First-principles data

At the HISS level, the (1 0 1) surface of tetragonal CaSc₄Zn₅ in P4/mmm (6.6 Å thick film) (remark: doubtful: it includes the strain energy of another functional's geometry) shows a specific surface energy of 1.47 J m-2.